{"formula": "orthorhombic CaYCuSe3", "sg": "Cmcm, orthorhombic", "xc": "r2SCAN", "calculated band gap [eV]": 1.31}
{"formula": "sodalite-type Sr4Al6WO16", "sg": "I-43m, cubic", "xc": "HSE06", "calculated band gap [eV]": 5.22}
{"formula": "trigonal ordered Ba0.875Sr0.125Ta4O11", "sg": "P312, trigonal", "xc": "r2SCAN", "calculated band gap [eV]": 3.99}
{"formula": "bismuth platinate pyrochlore", "xc": "HSE06", "calculated band gap [eV]": 2.12}